Calculated properties

LAK on r2SCAN geometries predicts that an O atom (bonded to 1 In, 1 Ga and 1 Zn; 3.19 Å from the defect) at interstitial H (charge -1; as a hydroxyl; nearest metals Zn at 2.5 Å, Ga at 2.6 Å, Zn at 2.6 Å, Ga at 2.8 Å and In at 2.8 Å) in a-InGaZnO₄ cooled at a rate of 270 × 10¹² K/s (remark: such values missed their lab check; a learned potential made the glass; it may ionize in a larger cell; metals trap two of the electrons, and in HSE06 such forms are almost never as stable as charge +1) has a ¹⁷O quadrupolar coupling constant C_Q of 4.16 MHz.
DD-PBE0 on HSE06 geometries predicts that a zirconium-site vacancy in monoclinic zirconium(IV) oxide (charge -3, spin 1/2, about C1 symmetry, nucleus: Zr with 7 O at 1.96 to 2.32 Å, 4.68 Å from the atom with the most spin) (remark: this charge is never the stable one; the isotropic part is numerically unsure by about 3 MHz; the isotropic part lacks core polarization) has a ⁹¹Zr isotropic hyperfine coupling constant of -1.57 MHz.
RPBE on rescaled r2SCAN geometries gives C bound to the Ni vacancy in cubic trinickel aluminide (Pm-3m, No. 221) (remark: not checked against measurements; run without spin, though r2SCAN would give the crystal moments) a common logarithm of the vacancy content per matrix atom that puts half of the C in C–vacancy complexes at 100 °C of -1.9, a common logarithm of the vacancy content per matrix atom that puts half of the C in C–vacancy complexes at 400 °C of -1.5 and a common logarithm of the vacancy content per matrix atom that puts half of the C in C–vacancy complexes at 800 °C of -1.3.
PBEsol + spin-orbit coupling + Landauer transport gives the Σ11 (110)/(-7 -7 12)[1-10] asymmetric tilt grain boundary in bcc W (remark: the same calculation in r2SCAN missed its lab check) an AR of 2.02 fΩ m², a 1 − T̄ for electrons incident from the (110) grain (T̄ = mean transmission probability) of 59.8 %, a 1 − T̄ for electrons incident from the (-7 -7 12) grain (T̄ = mean transmission probability) of 61.7 % and a Landauer conductance divided by cross-sectional area of 0.3009 ×10¹⁵ S/m².
DD-PBE0 on r2SCAN geometries predicts that La interstitial in hydrogenated amorphous silicon carbonitride (a-SiCN:H, 39 at.% H) (charge state +3, EF at midgap, averaged over the lowest-energy site of each cell) (remark: not checked against measurements; the glass is a bond-switching model; the glass settled further in some cells) has a solution energy relative to a free La atom of -2.13 eV.
B3LYP-D4/C-PCM with no outer waters predicts that the aqueous species Al(HCO₃)(OH)(H₂O)₄⁺ (octahedral, singlet, ligand bound by 1 O, protonated at O; ligand, in any protonation state: carbonate) has a maximum harmonic vibrational wavenumber of 3853 cm^-1.
GGA-PBEsol gives the band of the Ge-H stretch of GeH2 bonded to two Si (the lower in wavenumber of 2 such; one mode per cell) at the reacting site before the step H* + H* → H2(g) (with both atoms from the first of two neighbouring top atoms that aren't dimerised (SiH-H and GeH-H); each site atom also has an outer H) on H-passivated Si(001)-2×1 (cell area 2.4 nm²) a harmonic frequency of 2003 cm^-1.
r2SCAN (VASP) gives interstitial Li at the double Shockley stacking fault (6,2) on (0001) in SiC (P63mc) (4H polytype, Zhdanov numbers counted towards the Si face, charge +1) (remark: not checked against measurements; uncertain by about 0.01 eV from the potential step across the fault) an energy of segregation from the guest's lower-energy side of the polar fault to its preferred site within or next to the fault (negative when bound) of 0.013 eV.
Experimentally, Cu3P (P-3m1) has a = 4.092, c = 7.186 Å (high-temperature hexagonal, modification stable above 550 C). r²SCAN gives Cu3P (P-3m1) (remark: the lattice has imaginary phonons at 295 K in one or more functionals) a lattice parameter a of 3.999 Å and a c-axis length of 7.256 Å.
rev-vdW-DF2//r2SCAN+rVV10 predicts that the removal of one surface atom as AlF3(g) on F-adsorbed Al(110) (θ = 6.7 F/nm², initially adsorbate-free surface) (0.90 nm² surface cell) (remark: not checked against measurements; a rebuilt layer, which a real surface needn't reach; an upper bound) has a lowest-energy removal cost among the sites examined, any ligands taken off the surface of 2.30 eV.
PW6B95-D3(BJ)//ωB97X-D3(BJ) predicts that the pre-reaction adduct for gas-phase formation of CH₃OH and SiF(OSiH₃)₃ from HF and Si(OCH₃)(OSiH₃)₃ (singlet; second reactant: a molecular model of a methoxy group; surface modeled: silica) (remark: not checked against measurements) has an enthalpy relative to the separated reactants at 298 K of -33.1 kJ/mol.
r2SCAN+rVV10 gives pseudomorphic V on Rh(100) (remark: this method missed its lab check on wetting) an incremental formation energy per atom of layer 1 vs. unstrained bulk metal (negative values indicate wetting) of -0.34 eV, an energy cost per atom of growing monolayer 2 from strain-free bulk metal of -0.06 eV, an energy cost per atom of growing monolayer 3 from strain-free bulk metal of 0.31 eV, a change in surface free energy from the first ML at 0 K, with the metal chemical potential set to the bulk metal of -0.76 J/m^2, an average energy per atom to desorb the whole first monolayer as free atoms of 5.25 eV and an energy cost per atom of placing the first monolayer in the second layer, with the substrate's top layer above it of -1.00 eV.